DFT results

Task: estimate the DFT (PBEsol) result for AuIn3Pd4 in P-6m2 (in the AuAg4In3 lattice).
Answer: nearest-neighbor distance averaged over all atoms 2.811 Å and average nearest-neighbor distance at the 12-coordinate Pd site 2.914 Å

Q: What does PET-MAD-S 1.6 (machine-learned potential) give for LiZnAlF6 in P312?
A: The V/N is 10 Å3/atom.

Q: What does DFT (PBEsol) give for TiRuTe in F-43m (+4.5% biaxial strain in the (111) plane)?
A: The V/N is 20 Å3/atom.

Task: estimate the MACE-MPA-0 (machine-learned potential) result for Ni4GeSi3 in R3 (+2.4% uniaxial strain along [1-100]).
Answer: energy relative to the unstrained structure 3.146 meV per atom and uniaxial stress σ (positive in tension) 3.458 GPa

Q: What does DFT (PBEsol) give for BiLi2NbO6 in R-3?
A: The ΔHf is -1.9 eV/atom.

Q: What does MACE-MPA-0 (machine-learned potential) give for LiLaSn2O6 in P4/mmm?
A: The C44 is 57.26 GPa, the Poisson's ratio νH in the Hill approximation is 0.294, the polycrystalline P-wave velocity is 6.475 km s⁻¹, the isotropic aggregate VS is 3.499 km s⁻¹ and the θD from elastic constants is 488.6 K.

Q: What does DFT (PBEsol) give for Hf2NbO8Ti in P2 (ε = +1.5% along [010], all other strain components zero)?
A: The nearest-neighbor distance averaged over all atoms is 2.008 Å, the shortest O–neighbor distance in the first coordination shell is 1.975 Å and the distance from O to its farthest first-shell neighbor is 2.101 Å.

Task: estimate the DFT (PBEsol) result for SrSn2As2 in R-3m (+1.6% biaxial strain in the (0001) plane).
Answer: out-of-plane strain normal to (0001) -1.472 %